1. diffusion of the Ru vacancy along the coincidence interface of RuAl(110) with O-terminated α-quartz SiO2(0001), matched at 10:6 surface cells, rotated by 0°, SiO2 strained by 1.1% and -1%: r²SCAN (remark: this method missed its lab check; an idealized interface; the host has moments that may be an artifact; not relaxed in its magnetic state; may depend on the cell's width; the interface was relaxed in a higher electronic state) migration barrier (along [1-10]) 2.69 eV, migration barrier in the easiest direction minus the bulk's 0.59 eV, migration barrier in the easiest direction minus the bulk's, plus the segregation energy -2.08 eV
2. Ni₂Al₃ (space group P3̄m1, no. 164), vacancy-mediated migration of Ta, on Ni's site, paired with a vacancy of Ni: PBEsol on r²SCAN geometries (remark: not checked against measurements; an upper bound; activation energies built on it missed their lab check) migration barrier (within the (001) plane) 2.28 eV, top of the highest hop in which the guest moves (above the lowest guest-vacancy pair) 2.17 eV
3. WN (space group Pm3̄m, no. 221), diffusion of interstitial vanadium: r²SCAN (remark: not checked against measurements; a lower path may be missing) migration barrier (in all three dimensions) 6.79 eV, solution energy at the highest saddle (against bulk V) 5.09 eV
4. VN (space group P-6m2), Al migration by the vacancy mechanism, starting from Al on N's site and a vacancy of N, whose lowest pair has Al moved to V's site: r²SCAN (remark: not checked against measurements; a structure wasn't relaxed in its final electronic state; an upper bound; activation energies built on it missed their lab check) migration barrier (within the (001) plane) 3.01 eV, upper bound on the migration barrier (in all three dimensions) 3.32 eV, top of the highest hop in which the guest moves (above the lowest guest-vacancy pair) 1.99 eV